Computed values

* free-standing (100) slab of polar orthorhombic (Pca21) HfO2 with 6 cation layers, polar axis c, with 1 × (O added as a peroxide) on each face per 25 Å² cell: r2SCAN on r2SCAN+rVV10 geometries (remark: not checked against measurements; the bare film is only metastable) adsorption energy per O atom as peroxide, relative to the bare film and O2 (negative if favorable) 0.087 eV